compound & symmetry & theory & softest optical mode frequency at q = 0 (negative if unstable) [cm^-1] \\
\hline
rhombohedral Pt-Ag compound Pt$_{2}$Ag$_{3}$ & R$\bar{3}$m & SevenNet-l3i5 (machine-learned potential) & 32.22 \\
tetragonal CuMn$_{2}$InS$_{4}$ (copper manganese indium sulfide) & I$\bar{4}$2m & SevenNet-0 (machine-learned potential) & 65.16 \\
In6Se5S & P3m1 & rev-vdW-DF2 & 10.82 \\
rhombohedral Pb$_{3}$Zn$_{2}$Te$_{5}$ (lead zinc telluride) & R$\bar{3}$m & PET-OMat-S (machine-learned potential) & -69.88 \\